With r2SCAN ΔSCF, we obtain for the metal atom (of those within 4 Å) whose 1s level changes most at interstitial H (charge +1) in amorphous InGaZnO4 (remark: not checked against measurements; a learned potential made the glass; some sites include a lasting rearrangement of the glass) a scatter (1σ) of the core-level Ga 2p binding-energy shift (over 26 sites where that is Ga) of 0.24 eV and a scatter (1σ) of the core-level In 3d binding-energy shift (over 13 sites where that is In) of 0.31 eV.

With LAK ΔSCF on r2SCAN geometries, we obtain for a metal with a share of the trapped electrons at an O vacancy holding one H (charge -1; with two electrons trapped on metals) in non-crystalline In–Ga–Zn oxide with [In]:[Ga]:[Zn] = 1:2:1 (remark: not checked against measurements; a learned potential made the glass; some sites may ionize in a larger cell; some sites aren't minima in HSE06; some sites include a lasting rearrangement of the glass; most sites are probably less stable than at charge +1) a scatter (1σ) of the core-level Ga 2p binding-energy shift (over 21 sites where that is Ga) of 0.19 eV and a scatter (1σ) of the core-level In 3d binding-energy shift (over 22 sites where that is In) of 0.27 eV.